First-principles data

compound & space group & system & theory & remark & compression modulus [GPa] \\
\hline
BaO6PtRu & P-31m, #162 & - & SevenNet-l3i5 (machine-learned potential) & - & 81 \\
Re5V3 & P4/mmm, #123 & - & PET-OMat-S (machine-learned potential) & - & 285 \\
Al3As3BSb & P3m1, #156 & - & DFT (r2SCAN) & - & 74 \\
Fe5Pt4Ni & P4/mmm & - & EAM (force field) & - & 194 \\
Al2Mo5 & R-3m, #166 & - & EAM (force field) & - & 162 \\
Mg2Se4Si & Fd-3m, #227 & - & DFT (r2SCAN) & - & 67 \\
ZnCdSe2 & R3m & - & PET-OMat-S+D3(BJ) (machine-learned potential) & - & 55 \\
BeMnO2 & I-42d, #122 & - & hybrid DFT (HSE06) & not the ground state & 163 \\
Mo5Si2V & P-4m2, #115 & - & MACE-MPA-0 (machine-learned potential) & - & 262 \\
Co2TaTi5 & P-4m2, #115 & - & PET-OMat-S (machine-learned potential) & doubtful: the cell is unstable against strain in DFT & 142 \\
PuZn2 & Fd-3m, #227 & - & MACE-MPA-0 (machine-learned potential) & - & 74 \\
Al5As3Se3 & Pmm2, #25 & - & SevenNet-0 (machine-learned potential) & - & 46 \\
cubic antiperovskite Ca3GeO & Pm-3m & - & DFT (LDA) & - & 71 \\
Co2W & Fd-3m, #227 & - & DFT (r2SCAN) & - & 234 \\
Ca2SnZn & Fm-3m, #225 & - & DFT (PBEsol) & - & 40 \\
AgIrS2 & P-3m1, #164 & - & DFT (LDA) & doubtful: it relaxed to a cell whose proportions differ from the given one's by over 8% & 132 \\
CdS2Se3Zn4 & Imm2, #44 & - & Stillinger-Weber (force field) & - & 72 \\
MgS4Ta2 & Imm2, #44 & at 4 GPa & DFT (PBEsol) & - & 116 \\
AgPdSn6 & P-1, #2 & - & PET-OMat-S (machine-learned potential) & - & 55 \\
SSeSi & P-4m2, #115 & on the lattice of GeSeS & r2SCAN+D3(BJ) & - & 26 \\
B4C2CoIr3La2 & P42/mcm, #132 & - & MACE-MPA-0 (machine-learned potential) & - & 178 \\
AlRe5 & Cmmm, #65 & - & SevenNet-l3i5 (machine-learned potential) & - & 298 \\
CdTe8Zn7 & R3m, #160 & - & Stillinger-Weber (force field) & - & 50 \\
BaGe3S4 & Cmmm, #65 & - & DFT (r2SCAN) & - & 59 \\